Simulation summary

compound & symmetry & case & method & remark & surface energy [J/m²] \\
\hline
(0001)-oriented Zr$_{3}$Al surface & P6$_{3}$/mmc & thickness t = 7.5 Å & AM05 & - & 1.98 \\
(110)-oriented PtAgCu$_{2}$ surface & Pmm2 & thickness t = 4.4 Å & DFT (PBEsol) & - & 1.47 \\
TiVO4 & Cmmm & (100) surface, 6.4 Å film & DFT (PBEsol) & - & 0.34 \\
Mg2OsH6 & Fm-3m & (111) surface, 7.6 Å film & SevenNet-0+D3(BJ) (machine-learned potential) & - & 0.69 \\
(110)-oriented ordered SrSe$_{0.5}$S$_{0.5}$ surface & P4/mmm & thickness t = 6.2 Å & PBE+D3(BJ) & doubtful: it includes the strain energy of another functional's geometry & 0.53 \\
Al2PAs & R3m & (11-20) surface, 9.9 Å film & PBE+D3(BJ) & doubtful: it includes the strain energy of another functional's geometry & 1.02 \\
(0001)-oriented AuAg$_{3}$ surface & P6$_{3}$/mmc & thickness t = 11.8 Å & EAM (force field) & - & 0.94 \\
(100)-oriented LaPd$_{2}$As$_{2}$ surface & I4/mmm & thickness t = 6.5 Å & WC & doubtful: it includes the strain energy of another functional's geometry & 1.27 \\
(110)-oriented TiSi surface & Fm$\bar{3}$m & thickness t = 8.9 Å & DFT (PBEsol) & - & 2.18 \\
(10$\bar{1}$0)-oriented δ-FeSe surface & - & thickness t = 6.6 Å & CHGNet 0.3.0 (machine-learned potential) & - & 0.36 \\
(100)-oriented ordered SnS$_{0.5}$Se$_{0.5}$ surface & Pmn2$_{1}$ & thickness t = 8.2 Å & SevenNet-0 (machine-learned potential) & - & 0.20 \\
FeSi-type RuSi & P213 & (001) surface, 7.1 Å film & r2SCAN+D3(BJ)-ATM & - & 2.58 \\
(11$\bar{2}$0)-oriented ilmenite-type LiNbO$_{3}$ surface & R$\bar{3}$ & thickness t = 5.2 Å & MACE-MPA-0+D3(BJ) (machine-learned potential) & - & 0.85 \\
(11$\bar{2}$0)-oriented ordered TiSi$_{0.5}$Ge$_{0.5}$ surface & P$\bar{6}$m2 & thickness t = 5.2 Å & DFT (PBEsol) & - & 1.81 \\
(010)-oriented ordered Ta$_{0.5}$Nb$_{0.5}$P surface & Imm2 & thickness t = 10.0 Å & PET-OMAD-S (machine-learned potential) & - & 2.88 \\
(100)-oriented Ga$_{3}$AsSb$_{2}$ surface & I$\bar{4}$m2 & thickness t = 6.3 Å & PBEsol+D3(BJ) & doubtful: it includes the strain energy of another functional's geometry & 0.88 \\